First-principles data

Within optB88-vdW//rev-vdW-DF2, Mo(111): MoO(acac)* -> MoO* + acac* (acac: acetylacetonate) (remark: the same calculation in rev-vdW-DF2 missed its lab check; only an estimate, as no saddle converged) is found to have an energy barrier for the surface reaction from the adsorbed initial state of 0.99 eV.
RuH2(PF3)2* → RuH2(PF3)* + PF3* on Ru(0001) was studied in RPBE//rev-vdW-DF2 (remark: a ligand is bound by another atom than usual; an earlier saddle may be higher), where its energy barrier for the surface reaction from the adsorbed initial state equals 0.38 eV.
Within optB88-vdW//rev-vdW-DF2, the formation of MoBr2* and O* from MoOBr2* on the Mo/N-terminated β-Mo2N(001) slab (remark: the same calculation in rev-vdW-DF2 missed its lab check) is found to have an energy barrier for the surface reaction from the adsorbed initial state of 0.75 eV.
Within r²SCAN+rVV10//rev-vdW-DF2, C2H4(a) → 2 CH2(a) over Rh(111) (remark: the same calculation in rev-vdW-DF2 missed its lab check; the slab's lower magnetic state isn't used) is found to have an energy barrier for the surface reaction from the adsorbed initial state of 1.25 eV and an ETS relative to the gas-phase reactant of -0.24 eV.